r2SCAN+rVV10 predicts that P42/nmc-phase Hf0.5Zr0.5O2 whose cation sites are 3.12% Zn and whose O sites are 1.56% vacant, the vacancies compensating the dopant (clamped to the polar phase's (001) plane at -2% biaxial strain, in its own lowest orientation, one quasi-random Zr16Hf15ZnO63 cell) has a mean bond length of Zn of 1.966 Å.